Computed values

* ZrHfSe3Te in P-3m1, trigonal: HSE06+D3(BJ) N(E) within ~0.4 eV of EF 0.131 states/eV per atom
* SnPdBa in P2_13, cubic: BEEF-vdW N(E) within ~0.4 eV of EF 0.384 states/eV per atom
* CaMo6S8 in R-3, P substituting for S (next to 1 Ca and 3 Mo), 1 in 16: DFT-HSE06 N(E) within ~0.4 eV of EF 0.343 states/eV per atom
* Sc3AlO in Pm-3m, Zn substituting for Al, 1 in 8: HISS N(E) within ~0.4 eV of EF 0.546 states/eV per atom
* Sn2Ti6O in Fm-3m, cubic, neutral native titanium interstitial, calculated in a cell of 36 atoms: DFT-PBEsol N(E) within ~0.4 eV of EF 1.014 states/eV per atom
* Ta5Si3 in Fmmm, orthorhombic: WC N(E) within ~0.4 eV of EF 0.371 states/eV per atom
* Fe2Ce5B6 in R-3m, rhombohedral, neutral nitrogen interstitial defect, calculated in a cell of 52 atoms: r2SCAN-L N(E) within ~0.4 eV of EF 1.048 states/eV per atom
* ZnPtSc in P31m, trigonal, neutral zinc-site vacancy, calculated in a cell of 27 atoms: DFT-PBEsol N(E) within ~0.4 eV of EF 0.660 states/eV per atom
* rock salt TiC: MS0 N(E) within ~0.4 eV of EF 0.119 states/eV per atom
* LaFeRuGe2 in I-4m2: HSEsol N(E) within ~0.4 eV of EF 0.399 states/eV per atom
* V6FeIr in Pm-3, neutral N interstitial, 32-atom cell: OFR2 N(E) within ~0.4 eV of EF 0.801 states/eV per atom
* CuNiZr4 in P4/mcc, tetragonal, neutral copper-site vacancy, calculated in a cell of 24 atoms: DFT (LDA) N(E) within ~0.4 eV of EF 1.221 states/eV per atom